With B3LYP, we obtain for Li4Sr4As3P (Pm) (remark: doubtful: it includes the strain energy of another functional's geometry) an energy of mixing from LiSrAs and LiSrP in the Pnma structure of 2.091 meV/atom.